Computed values

We ran DFT (PBEsol) on CuNaCsP in P2_1/m, no. 11 and found that its directionally averaged hole effective mass (harmonic mean) is 0.995 m₀, its G_Hill is 10.38 GPa, its Young's modulus E in the Hill approximation is 26.75 GPa, its Hill-averaged Poisson ratio is 0.288, its polycrystalline longitudinal sound velocity is 3.039 km s⁻¹ and its aggregate shear-wave velocity VS is 1.659 km s⁻¹.

We ran DFT (LDA) on BaN3Br in P2_1/m, no. 11 (remark: doubtful) and found that its directionally averaged hole effective mass (harmonic mean) is 1.233 m₀.

When CuScOS in P4/nmm, no. 129 is calculated with DFT (PBEsol), the directionally averaged hole effective mass (harmonic mean) is 0.718 m₀, the G_Hill is 34.96 GPa, the Young's modulus E in the Hill approximation is 94.92 GPa, the elastic stiffness constant C11 is 217.3 GPa and the elastic stiffness constant C12 is 77.94 GPa.

We ran DFT (r2SCAN) on a sheet of MgSn3O4 in C2/m (1 layer) and found that its directionally averaged hole effective mass (harmonic mean) is 3.171 m₀.

We ran HLE16 on Be4Zn3CdS2Te6 in Fmm2 and found that its directionally averaged hole effective mass (harmonic mean) is 0.444 m₀.

We ran DFT (r2SCAN) on ordered K0.5Na1.5O in Imma, no. 74 (remark: doubtful) and found that its directionally averaged hole effective mass (harmonic mean) is 4.995 m₀.

We ran DFT (r2SCAN) on Zn2MgK3As3O12 in C2, no. 5 (remark: doubtful) and found that its directionally averaged hole effective mass (harmonic mean) is 6.439 m₀.

When Ga3AlMg2Ge2N8 in Cm, no. 8 is calculated with DFT (r2SCAN) (remark: doubtful), the directionally averaged hole effective mass (harmonic mean) is 0.743 m₀.